First-principles data

Q: What does HSE06 hybrid DFT give for Al_Ge (site 2 of 2) in SnGe2SiSe8 in P2, No. 3 (on 1 of 8 sublattice sites)?
A: The total magnetic moment per cell is 1 μ_B and the largest atomic spin magnetic moment is 0.056 μ_B.

Task: estimate the r2SCAN meta-GGA result for the BaWN3 (110) surface in C2/m, No. 12 (t_film = 14.9 Å).
Answer: calculated band gap 1.47 eV

Task: estimate the TASK result for neutral V_Lu in RbLuO2 in P63/mmc, No. 194 (32 atoms/cell).
Answer: total magnetic moment per cell 2.992 μ_B and largest atomic spin magnetic moment 0.424 μ_B

Task: estimate the PET-OMat-S (machine-learned potential) result for Ti5Ir6Zn in Immm.
Answer: V/N 14.9 Å³/atom

Q: What does r2SCAN meta-GGA give for neutral V_Ca in NaCaCrH6 in F-43m, No. 216 (36-atom cell, chemical potentials of the pure elements)?
A: The formation enthalpy is 6.70 eV.

Task: estimate the SCAN result for BiSbSSe2 in Cm, No. 8 (remark: doubtful: it includes the strain energy of another functional's geometry).
Answer: enthalpy of formation -0.26 eV/atom

Task: estimate the HISS result for a 2D sheet of CaMnCl6 in C2, No. 5 (2L).
Answer: conduction band minimum below the vacuum level 6.61 eV

Q: What does BEEF-vdW give for Zr4Ta2Si4C in C2/m?
A: The density of electronic states g(E) within roughly 0.4 eV on either side of the Fermi level is 0.461 states/eV per atom and the E_mix (ref. Zr4Ta2C5 and Zr4Ta2Si5, both C2/m) is 43.71 meV atom⁻¹.